At the GGA-PBEsol level, BaTaSbO6 (space group F-43m) shows an average volume per atom of 13.9 Å3/atom. According to PET-OMat-S (machine-learned potential), TiRuNiGa intermetallic (space group P4mm) has a heat of formation of -0.53 eV/atom. According to r2SCAN+rVV10, PtPd2NiSi4 (space group Pm) (remark: doubtful: it includes the strain energy of another functional's geometry) has a heat of formation of -0.54 eV/atom. According to GGA-PBEsol, the zirconium copper antimonide Zr5CuSb3 (space group P63/mcm) has a calculated bandgap of 0.00 eV. Measurements on V3Si (Pm-3n) find a formation enthalpy of -150.62 kJ/mol (298 K). According to GGA-PBE, A15 V3Si (space group Pm-3n) has a heat of formation of -0.46 eV/atom. According to PET-OMat-S (machine-learned potential), the lead iron tin oxide PbFe2SnO6 (space group P4/mmm) (remark: without LO-TO splitting) has a highest phonon wavenumber at q = 0 (without LO–TO splitting) of 551 cm^-1. According to GLLB-SC, GeSi3O8 (space group C2) ((001) biaxial strain, ε = -0.5%) has an electron effective mass of 0.72 mₑ. According to Stillinger-Weber (force field), Zn2SSe (space group P3m1) has a C44 of 27.59 GPa.